Task: estimate the r2SCAN+rVV10 result for Fm-3m LuN(100) on I-42d AgGaS2(110).
Answer: work of separation 0.722 J/m², shortest distance across 1.94 Å and interface dipole -1.29 eV

Q: What does r2SCAN+rVV10 give for I41md NbAs(103) on Pnma ZrGe(001)?
A: The work of separation is 1.93 J/m², the shortest distance across is 2.40 Å and the contact potential is 1.15 eV.

Q: What does r2SCAN+rVV10 give for CdF₂(110) [Fm3̄m] on top of CuGaSe₂(110) [I4̄2d]?
A: The work of separation is 1.08 J/m², the shortest distance across is 1.86 Å and the interface dipole is -0.764 eV.

Task: estimate the r2SCAN+rVV10 result for Fm-3m KH(100) on R-3m Ba3Nb2O8(01-12).
Answer: work of separation 0.423 J/m², shortest distance across 2.56 Å and interface dipole -0.188 eV

Task: estimate the r2SCAN+rVV10 result for I4/mmm Y2BiO2(001) on Fm-3m TaN(100).
Answer: work of separation 1.59 J/m², shortest distance across 2.96 Å and contact potential 1.85 eV

Task: estimate the r2SCAN+rVV10 result for PbTiO₃(100) [P4mm] on top of La₂O₃(0001) [P3̄m1].
Answer: work of separation 1.59 J/m², shortest distance across 1.84 Å and interface dipole 0.257 eV

Q: What does r2SCAN+rVV10 give for Ni(111) [Fm3̄m] on top of C(0001) [P6₃/mmc]?
A: The work of separation is 0.609 J/m², the shortest distance across is 2.20 Å and the contact potential is 0.670 eV.

Q: What does r2SCAN+rVV10 give for Nd₂O₂S(011̄1) [P3̄m1] on top of CuGaS₂(101) [I4̄2d]?
A: The work of separation is 0.606 J/m², the shortest distance across is 1.94 Å and the interface dipole is -1.06 eV.

Task: estimate the r2SCAN+rVV10 result for Sr₃As₄(010) [Fdd2] on top of CaMg₂Bi₂(011̄1) [P3̄m1], fit 2.
Answer: work of separation 0.439 J/m², shortest distance across 2.66 Å and interface dipole -1.53 eV

Task: estimate the r2SCAN+rVV10 result for Ta(100) [Im3̄m] on top of Pb₃O₄(100) [Pbam] (remark: this method failed a lab check: work of separation).
Answer: work of separation 3.74 J/m²

Task: estimate the r2SCAN+rVV10 result for ErMg(100) [Pm3̄m] on top of Cu₂HgSiS₄(010) [Pmn2₁] (remark: this method failed a lab check: work of separation).
Answer: work of separation 3.65 J/m²

Q: What does r2SCAN+rVV10 give for CoSi₂(110) [Fm3̄m] on top of Cu₃Au(110) [Pm3̄m]?
A: The work of separation is 3.09 J/m², the shortest distance across is 2.32 Å and the contact potential is 0.544 eV.

Task: estimate the r2SCAN+rVV10 result for Ir(100) [Fm3̄m] on top of NiO(100) [Fm3̄m] (remark: this method failed a lab check: work of separation).
Answer: work of separation 1.98 J/m²

Task: estimate the r2SCAN+rVV10 result for P-31m Ta2N(0001) on Fd-3m HfMo2(111).
Answer: work of separation 6.67 J/m², shortest distance across 2.73 Å and contact potential 0.114 eV

Q: What does r2SCAN+rVV10 give for La₃TaO₇(100) [Cmcm] on top of WO₃(001) [P4/nmm]?
A: The work of separation is 0.590 J/m², the shortest distance across is 2.68 Å and the interface dipole is -3.47 eV.

Task: estimate the r2SCAN+rVV10 result for Sr₂TiO₄(110) [I4/mmm] on top of Ba₂BiSbO₆(101̄4) [R3̄], fit 2.
Answer: work of separation 1.31 J/m², shortest distance across 1.93 Å and interface dipole -0.391 eV

Q: What does r2SCAN+rVV10 give for CaHCl(001) [P4/nmm] on top of CaO(100) [Fm3̄m]?
A: The work of separation is 0.259 J/m², the shortest distance across is 3.23 Å and the interface dipole is -0.193 eV.

Q: What does r2SCAN+rVV10 give for AgMg(110) in contact with TiC(001) (rock salt structure)?
A: The work of separation is 1.67 J/m², the work of adhesion (at most twice the metal's surface energy) is 1.67 J/m², the contact angle is 58.0 degrees and the spacing is 2.21 Å.

Task: estimate the r2SCAN+rVV10 result for Fm-3m Ir2P(111) on Fm-3m Cu(111).
Answer: work of separation 3.18 J/m², shortest distance across 2.44 Å and contact potential 0.0690 eV

Q: What does r2SCAN+rVV10 give for HfSi(210) [Pnma] on top of 4H SiC(112̄0) (remark: this method failed a lab check: work of separation)?
A: The work of separation is 2.94 J/m².

Task: estimate the r2SCAN+rVV10 result for RbBr(100) [Fm3̄m] on top of GaAs(100) [F4̄3m], fit 2.
Answer: work of separation 0.275 J/m², shortest distance across 2.61 Å and interface dipole -1.30 eV

Task: estimate the r2SCAN+rVV10 result for R-3m KLuS2(10-14) on F-43m CuBr(110).
Answer: work of separation 0.590 J/m², shortest distance across 2.16 Å and interface dipole -1.17 eV

Q: What does r2SCAN+rVV10 give for Nb₃Te₄(101̄0) [P6₃/m] on top of ZrSi(010) [Cmcm]?
A: The work of separation is 1.40 J/m², the shortest distance across is 2.72 Å and the contact potential is -0.762 eV.

Task: estimate the r2SCAN+rVV10 result for AlGaN₂(100) [Pmc2₁] [wurtzite (11-20)] on top of TiS₃(001) [P2₁/m].
Answer: work of separation 0.426 J/m², shortest distance across 2.68 Å and interface dipole 0.487 eV